DFT results

MoF$_6$ on the monoclinic HfO$_2$($\bar{1}$11) facet, hydroxylated with 2.3 terminal and 2.3 bridging OH per nm² and carrying 2.3 H$_2$O per nm², adsorbed without dissociation, 0.76/nm² by r²SCAN+rVV10 (remark: a bond of the surface opens) -> d$_{min}$(F_ads-Hf_surf) 2.09 Å, d$_{min}$(Mo_ads-O_surf) 1.92 Å, shortest O-H···F hydrogen bond length, from surface H to acceptor F 1.79 Å, largest-magnitude change in Mo-F bond length on adsorption (signed) 0.320 Å